Calculated properties

barium sulfide (BaS2) (C2/c) | rev-vdW-DF2 | net magnetization 0.00 Bohr magnetons per atom
MgZr5Ru6 (Immm) | r2SCAN meta-GGA | net magnetization 0.00 Bohr magnetons per atom
silver magnesium aluminum telluride (AgMg2AlTe4) (Pmn2_1) | r2SCAN meta-GGA | net magnetization 0.00 Bohr magnetons per atom
Cu3PSe2S2 (Pmn21) | r2SCAN meta-GGA | net magnetization 0.00 Bohr magnetons per atom